Compound & Space group & System & Theory & Remark & Result & measured \\
\hline
TiPt2Cu & P4/mmm & - & r²SCAN+rVV10 & - & density of states within about 0.4 eV of the Fermi level 0.398 states/eV per atom & - \\
orthorhombic BaIrP & Cmce, No. 64 & - & r²SCAN+SOC & doubtful: it includes the strain energy of another functional's geometry & energy of formation -1.10 eV per atom & - \\
(010)-oriented orthorhombic ordered Si₀.₅Ge₀.₂₅Sn₀.₂₅ surface & Fmm2, No. 42 & 4.8 Å film, hydrogen-capped & HSE06 hybrid DFT & - & electron affinity 3.54 eV & - \\
triclinic YAu₈Al₄ & P1̄, No. 2 & Va_Al⁰ center, 26-atom cell & DFT (PBEsol) & - & density of states within about 0.4 eV of the Fermi level 0.372 states/eV per atom & - \\
Sc2AsTe & P63/mmc & (11-20) surface, 9.8 Å film & HSE12 & doubtful: it includes the strain energy of another functional's geometry & surface energy 1.07 J/m² & - \\
Au4Si & - & (110) film, about 8 Å thick, with Cu for the outermost Au & r2SCAN meta-GGA & - & electron affinity 4.73 eV & - \\
vanadium diboride & - & thin film exposing the (101̄1) face, about 8 Å thick, with Ta for the outermost V & DFT (PBEsol) & - & calculated band gap 0.00 eV & - \\
TaNi2Al & Fm-3m & - & DFT-LDA & - & density of states within about 0.2 eV of the Fermi level 0.580 states/eV per atom; mean Fermi velocity 3.511 10⁵ m/s & - \\
RbTaSBr4 & C2 & neutral Br-on-S antisite, 28-atom cell & HSE06+D3(BJ) & - & calculated widest gap near the Fermi level 1.596 eV; calculated gap between filled and empty levels 1.037 eV; net spin moment of the cell 1 μB; largest spin moment on one atom 0.486 μB & - \\
(0001)-oriented hexagonal MgPd₃Au₃ surface & P6₃/m, No. 176 & 9.3 Å film & vdW-DF3-opt2 & doubtful: it includes the strain energy of another functional's geometry & surface energy 1.26 J/m² & - \\
(100)-oriented orthorhombic Sc₃CAs surface & Cmcm, No. 63 & 3.5 Å film & PET-OMat-S (machine-learned potential) & - & surface energy 1.10 J/m² & - \\
(101̄1)-oriented AlB2-type yttrium diboride surface & - & 15.9 Å film & HSE06 hybrid DFT & - & calculated band gap 0.00 eV & bulk YB2 (P6/mmm): band gap = 0 eV (metallic, no gap) \\